First-principles data

* NdAuAs2 in I-4m2, element: Au: r2SCAN meta-GGA average Au 4f7/2 screening shift -0.01 eV
* SmAuSb2 in P4/nmm, element: Au: r2SCAN meta-GGA average Au 4f7/2 screening shift 0.18 eV
* CsAu3 in I41/amd, element: Au: r2SCAN meta-GGA average Au 4f7/2 screening shift 0.30 eV